According to PBEsol+D3(BJ), Na₄SiGeS₅O in No. 8 (remark: doubtful: it includes the strain energy of another functional's geometry) has an energy of mixing from Na4SiGeO6 and Na4SiGeS6 in the Cm structure of -3.006 meV/atom.